Simulation summary

r²SCAN+rVV10 gives CaO in the rock-salt structure with Mg occupying 2 of the 16 Ca sites in the cell (one quasi-random cell, stress-free, space group Fmmm) (remark: not checked against measurements) an average Mg bond length of 2.260 Å, a shortest bond distance involving magnesium of 2.225 Å, an effective co-ordination number of magnesium of 6, a greatest distance of any Mg atom from its ideal site of 0.05 Å, an average Ca bond length of 2.369 Å and a shortest bond distance involving calcium of 2.326 Å. r²SCAN+rVV10 gives P21/c HfO₂ with 6.25% of the cations replaced by Mg, charge-balanced by O vacancies at 3.12% site concentration (epitaxially strained to the (111) plane of the polar phase at 0% biaxial strain, in its own lowest-energy orientation, single Hf₃₀Mg₂O₆₂ SQS) (remark: the monoclinic phase is strongly distorted) an average bond length of Mg of 2.100 Å.